formula  symmetry  system  theory  remark  result
Ta(CH₃O)₄(NH₂)* on the N-terminated ε-TaN(101̄1) surface  -  -  rev-vdW-DF2  a bond is so stretched that an adsorbate may be little more than its pieces; some starts fell apart, so it may be short-lived  net Bader charge on the adsorbate -0.72 e; work function change on adsorption (one adsorbate per 1.96 nm²) -0.71 eV; highest harmonic wavenumber of the adsorbate 3433 cm-1
the reaction H2* → 2 H* on Al-terminated RuAl(100) precovered with 3.7 N(CH3)2 per nm²  -  1.07 nm² cell  optB88-vdW//rev-vdW-DF2  not checked against measurements; the layer rearranges into a lower form than its reference; the layer has a lower arrangement that the search missed  reaction energy (each species adsorbed separately) -0.28 eV
HfF₄ surface with (100) orientation  -  ligand transfer F* + AlCl(CH3)2 → Cl* + AlF(CH3)2, which hands Cl to a top Hf atom (originally bonded to 6 F; already with 1 Cl in place of as many F), 1.52 nm^2 surface supercell  r²SCAN+rVV10  the saddle may be that of another motion  zero-point correction to the activation barrier (from the adsorbed state) -0.02 eV; zero-point correction to the transition-state energy (relative to the separated reactants) 0.04 eV
slab of hexagonal wurtzite ZnO(0001) in contact on both sides with the N-terminated surface of short-circuited MoN(0001) electrodes  -  single-domain film of 8 cation layers, abrupt interfaces, NiAs-type MoN coherently strained to the film  LDA on r²SCAN+rVV10 geometries  the same calculation in r2SCAN+rVV10 missed its lab check; an electrode reconstructed; carriers spilled into the film in r2SCAN+rVV10, so barriers and fields reflect a pinned band edge, not the interface; includes any change in the interface's bonding  change in the electron barrier on polarization switching (pointing away from the electrode minus toward it) 0.52 eV
Si–O scission by HF(aq) in Si(OH)₃-OPO(OH)₂ (PSG cluster model)  -  microsolvated by 3 extra waters, 1 mol/L etchant, associative route  DLPNO-CCSD(T)/CBS//B3LYP-D4 plus ωB97M-V/SMD solvation  this method missed its lab check  Gibbs energy of the intermediate relative to the separated reactants (adduct, 25 °C) -15.6 kJ/mol
amorphous In-Zn-O with In:Zn = 2:1  -  In atom (with a share of the trapped electrons; neighbours O at 2.11, 2.25, 2.31 and 2.43 Å; nearest metal In at 2.78 Å; 1.88 Å from the defect) at an O vacancy (charge 0; the missing O was bonded to 3 In; nearest metals In at 1.9 Å, In at 2.0 Å, In at 2.5 Å, Zn at 3.0 Å and Zn at 3.1 Å)  HSE06 ΔSCF on r²SCAN geometries  not checked against measurements; a learned potential made the glass  core-level In 3d binding-energy shift (relative to its element's mean in the defect-free film) -0.05 eV
thermal ALD of CoSi2 on Si-terminated CoSi2(111) from Co(acac)3, then SiCl4, then H2  -  doses: 10 Pa for 2 s then 100 Pa for 10 s then 100 Pa for 10 s, with 5 s purges, acac: acetylacetonate  a mean-field microkinetic model on r²SCAN+rVV10//rev-vdW-DF2 (worse than guessing on published processes)  this model missed its lab check; growth from the precursor alone may be false; the model has no sink for the precursor's carbon, so any that stays limits growth; no growth of CoSi2, with solid SiO2 favoured; that may be false, as this functional puts deposition too far uphill  net Co growth per cycle (200 °C) 0.014 atoms/nm²; net Si growth per cycle (200 °C) 0.013 atoms/nm²
Ga3AlP4  P-43m  Ge on Ga's site, an ordered alloy  HSE06  a less sure level; may be too deep; this method missed its lab check  transition level above valence band (+1/0) 2.06 eV; transition level below conduction band (+1/0) 0.23 eV
amorphous In-Zn-O with In:Zn = 5:1  -  O atom (neighbours In at 2.07 Å (which has 5 O), In at 2.08 Å (5 O), In at 2.08 Å (6 O)), undefected host, quenched structure no. 6, broadening width 1 eV, energies corrected to reproduce the experimental peak in ZnO  r²SCAN with half a core hole  not checked against measurements; a learned potential made the glass  peak cross-section of the O K-edge absorption (1st of 4 peaks) 1.13 Mb; peak cross-section of the O K-edge absorption (2nd of 4 peaks) 0.65 Mb; peak cross-section of the O K-edge absorption (3rd of 4 peaks) 0.86 Mb; peak cross-section of the O K-edge absorption (4th of 4 peaks) 0.55 Mb
Ru  P6₃/mmc, No. 194  Si_Ru + H_i defect complex, 96-atom host supercell  PBEsol on rescaled r²SCAN geometries  not checked against measurements; only an order of magnitude, with no vibrational entropy  log10 of the equilibrium pairing constant (the pairs' concentration over the product of the lone atoms', all per host atom, in dilute solution at 100 °C) 1.6; log10 of the equilibrium pairing constant (the pairs' concentration over the product of the lone atoms', all per host atom, in dilute solution at 400 °C) 1.4
3-layer-thick MoS₂ film with an AbA–CaC–AcA stacking pattern  -  stacking listed bottom to top, anions in uppercase  rev-vdW-DF2  not checked against measurements; this method probably binds layers somewhat too strongly  interlayer binding energy (per interface) 22.67 meV/Å²
orthorhombic Hf0.5Zr0.5O2 between TiN(111) electrodes with 5.6 more O per nm²  -  Ti atom (bonded to 3 N at 2.00 to 2.18 Å, 3 O at 2.17 to 2.66 Å and 1 F at 2.41 Å; bonded to the added F; in the electrode's outer plane that the polarization points towards) at interstitial F (1.6 Å into the electrode from the electrode's outer plane that the polarization points towards) in a stack  PBEsol ΔSCF on r²SCAN geometries  atoms' shifts narrowly missed their lab check; one small model of the interface; the oxide has a head-to-head domain wall; includes a wider rearrangement of the stack; atoms move off their sites; the defect has rebonded away from its first site  core-level Ti 2p binding-energy shift (relative to the same atom without the defect) 0.17 eV; initial-state part of the Ti 2p shift (relative to the same atom without the defect) 0.16 eV; final-state (screening) part of the Ti 2p shift (relative to the same atom without the defect) 0.01 eV
gaseous InF2Cl  -  name: chlorodifluoroindium  binary-encounter-Bethe (BEB) theory on G0W0 levels//ωB97X-D3(BJ)  not checked against measurements  total electron-impact ionization cross section at 15 eV 0.493 Å²; total electron-impact ionization cross section at 20 eV 2.31 Å²; total electron-impact ionization cross section at 30 eV 5.01 Å²; total electron-impact ionization cross section at 50 eV 7.88 Å²; total electron-impact ionization cross section at 70 eV 8.90 Å²; total electron-impact ionization cross section at 100 eV 9.20 Å²
bare C54-TiSi2(001)  -  C atom (in C4H10N; bonded to 2 H, N and C; one of 2 alike) of reacted Ta(NtBu)(NEt2)3 (split into C12H29N3Ta (on Si and Ti) and C4H10N (on Si and Ti)), coverage 0.64 per nm²  PBEsol ΔSCF on r²SCAN+rVV10 geometries  not checked against measurements; the thin slab distorts; the surface is metastable, as it has a lower form; other products may be lower  core-level C 1s binding-energy shift (relative to C bonded to 2 H, N and C in gaseous Ta(NtBu)(NEt2)3, a mean over 6 such atoms, after adding the adsorbate-free surface's work function) -1.28 eV
bare (111)-oriented iridium surface  -  ordered monolayer of the amine C4H11N (R-NH2 → RNH2*, R = butyl), areal density 5.24 nm⁻², 1-molecule supercell  BEEF-vdW on rev-vdW-DF2 geometries  not checked against measurements; a thicker slab probably binds a little more strongly  reaction energy per molecule (from the uncoated surface and the gas, negative if favourable) -0.79 eV
substitutionally Si-doped Zn₂SnO₄ (P₄₁₂₂) (25% of Sn sites, 3.1×10²¹ cm⁻³)  -  periodic dopants in charge state q = 0, undoped lattice parameters from r2SCAN, w/o SOC  LAK on r²SCAN geometries  not checked against measurements  calculated band gap of the undoped host 2.266 eV